DFT results

formula & symmetry & system & functional & remark & result \\
\hline
Si(110) covered by a monolayer of hydrogen (one atom bound to each uppermost Si) & - & reaction PH2(tBu) → PH(tBu)* + H* (opening one of the surface's Si-Si bonds; PH2(tBu) = (tert-butyl)phosphine), supercell area of 1.25 nm² & ωB97M-V//r²SCAN+rVV10 & r2SCAN+rVV10 missed its lab check on barriers & ETS − EIS, with the adsorbed state as initial state (IS) 1.88 eV; ΔE‡ relative to the separated reactants 1.50 eV \\
zinc-blende SiGe & F-43m & interstitial Cu, an ordered alloy, charge 0, spin 1/2, about Td symmetry, nucleus: Si with 4 Ge at 2.40 Å, 4.61 Å from the atom with the most spin, mean of 12 alike & PBEsol on HSE06 geometries & probably depends on the cell's size; the isotropic part lacks core polarization & ²⁹Si isotropic hf coupling (Axx + Ayy + Azz)/3 -2.12 MHz; anisotropic part b of the silicon-29 hyperfine interaction (where A∥ = a + 2b) -0.96 MHz \\
a-SiO2 (4.1 OH/nm²) & - & band of the bend of OH bonded to Si (mixed with the Si-O stretch of OH bonded to Si; motion of the slab's own bonds; the 3rd highest in wavenumber of 3 such; one mode per cell) at the reacting site before the step O-H* + O-SiMe2(NMe2)* → (O)2SiMe2* + HNMe2 (earlier: SiMe2(NMe2)2 binds at O-H and loses NMe2 as HNMe2), simulation cell of 1.5 nm² & r²SCAN+rVV10 & one small patch, and a learned potential made the glass & share of the assigned vibration in the band 45 % \\
anatase TiO2 & - & (001) film at -2% biaxial strain, space group I41/amd & r²SCAN+rVV10 & not checked against measurements & strain energy E_strain relative to the zero-stress cell 25.5 meV per formula unit; mean in-plane stress (positive for tension) -5.9 GPa \\
tetragonal molybdenum disilicide & I4/mmm & freestanding 3.13 nm thick membrane with (001) surface orientation, made, 24-atomic-layer slab, both surfaces Si-terminated, unrelaxed spacing of 1.29 Å to the subsurface Mo layer, T = 300 K, transport along [110] & PBEsol on rescaled r²SCAN geometries & not checked against measurements & Sharvin conductance per unit width with EF shifted by -0.2 eV 7.88 G₀/nm; Sharvin conductance per unit width with EF shifted by -0.1 eV 6.45 G₀/nm; Sharvin conductance per unit width with EF shifted by +0.1 eV 8.78 G₀/nm; Sharvin conductance per unit width with EF shifted by +0.2 eV 10.0 G₀/nm \\
the reaction Ir(C2H4)2(acac)* → Ir(C2H4)(acac)* + C2H4* on Ir(211) & - & acac: acetylacetonate & r²SCAN+rVV10//rev-vdW-DF2 & this method puts whole depositions too far uphill & surface reaction energy ΔE, each adsorbate in its own cell -2.45 eV \\
the gas-phase insertion B(CH3)3 + SiH2 → CH3B(CH3)SiH2CH3 & - & - & r²SCAN-D4//ωB97X-D3(BJ) & - & enthalpy change from reactants to products at 298 K -216.0 kJ mol⁻¹ \\
transition structure for gas-phase silyl-group transfer between WOCl4 and SiH4 to form WO(SiH3)Cl3 and HCl & - & on the S = 0 spin surface & ωB97X-V & - & unsigned imaginary frequency νi 877 cm^-1; d(W–H) of the additional bond between the reactants 2.00 Å; bond order (Mayer) of the additional W···H bonding interaction between the reactants 0.20; overall charge on the first reactant's atoms by Hirshfeld (stockholder) partitioning -0.10 e \\
Si substituting for Ni at the coincidence interface of NiAl(110) with O-terminated α-quartz SiO2(0001) & - & substituting on the most compressed Ni site, one solute atom per 1.74 nm², matched at 15:8 surface cells, rotated by 30°, SiO2 strained by 2.9% and 0.8% & r2SCAN meta-GGA & not checked against measurements; an idealized interface, with no sites tried inside the SiO2; the partner has distorted & segregation energy relative to a substitutional site in bulk NiAl (negative = favorable segregation) -1.46 eV \\
amorphous mixed oxide of indium, gallium and zinc in the atomic proportions 2:1:3 & - & Zn atom (bonded to 4 O; 3.47 Å from the defect) at an O vacancy (charge +2; the missing O was bonded to 2 In, 1 Ga and 1 Zn; nearest metals In at 2.4 Å, In at 2.5 Å, Zn at 2.6 Å, Ga at 2.8 Å and Zn at 2.9 Å) & LAK on r²SCAN geometries & such values missed their lab check; a learned potential made the glass & ⁶⁷Zn quadrupolar coupling constant C_Q -8.9 MHz \\
CHF3 adsorbed on AlN(0001), with NH2 on three in four of the top Al atoms and NH3 on the rest & - & coverage 1.00 per nm², intact & HSE06-D3//r²SCAN+rVV10 & not checked against measurements; the slab has an unscreened polarization field & electronic adsorption energy ΔE_ads, exothermic negative -0.22 eV \\
trigonal ditantalum nitride & P-31m & Al diffusion via vacancies, replacing tantalum, with a tantalum-site vacancy as its partner & HSE06 on r²SCAN geometries & not checked against measurements; a hybrid on so coarse a k-mesh is unreliable in a metal; activation energies built on it missed their lab check & Em in the (001) plane 3.72 eV \\
aqueous conversion of [TiBr(OH)3(H2O)2] (distorted octahedral, singlet) to [TiBr(OH)3] (tetrahedral, singlet) & - & balanced with H2O(l) & ωB97M-V/SMD//B3LYP-D4 with no outer waters & not checked against measurements & ΔG° at 25 °C 8.0 kJ mol⁻¹ \\
amorphous mixed oxide of indium, gallium and zinc in the atomic proportions 2:2:1 & - & O atom (bonded to 3 Ga; 2.12 Å from the defect) at interstitial H (charge +1; as a hydroxyl; nearest metals Ga at 2.4 Å, In at 2.5 Å, Ga at 2.5 Å, Zn at 2.6 Å and Ga at 2.9 Å) & r2SCAN meta-GGA & such values missed their lab check; a learned potential made the glass & C_Q (e²qQ/h) of ¹⁷O 5.53 MHz; ηQ 0.30 \\
BN* + * → B* + N* on Al-terminated RuAl(100), with * a surface site & - & - & harmonic transition-state theory on rev-vdW-DF2 & this method missed its lab check on barriers & log10 of the forward rate constant in s⁻¹ at 200 °C -10.8; log10 of the forward rate constant in s⁻¹ at 300 °C -6.8; log10 of the forward rate constant in s⁻¹ at 400 °C -3.9; log10 of the reverse reaction rate per site in s⁻¹ at unit coverages and 300 °C 5.8 \\
gas-phase reaction HfCl3(NEt2) → HfCl3(NHEt) + C2H4 & - & - & ωB97M-V//PBE0-D3(BJ) in PySCF & not checked against measurements & reaction enthalpy change, ΔH_rxn (298 K) 81.5 kJ mol⁻¹ \\